With GGA-PBEsol, we obtain for Sc3Pb in Pm-3m, #221 a K0 of 65 GPa.
Calculations on MgBi2F12 in P-1, #2 with PET-MAD-S 1.6+D3(BJ) (machine-learned potential) yield a K0 of 25 GPa.
Calculations on BaSrCu2Ga2 in P-3m1 with MACE-MPA-0 (machine-learned potential) yield a K0 of 37 GPa.
Calculations on V3Cr in Fm-3m with GGA-PBEsol yield a K0 of 217 GPa.
With GGA-PBEsol, we obtain for YZrP2 in P4/mmm, #123 a K0 of 118 GPa.
Calculations on Y2Ir3Ga in R-3m with PET-OMat-S (machine-learned potential) yield a K0 of 161 GPa.
With GGA-PBEsol, we obtain for CuGeNO in Pmc2_1, #26 a K0 of 75 GPa.
Calculations on In2Ga2AlSb5 in I-4m2, #119 with GGA-PBEsol yield a K0 of 48 GPa.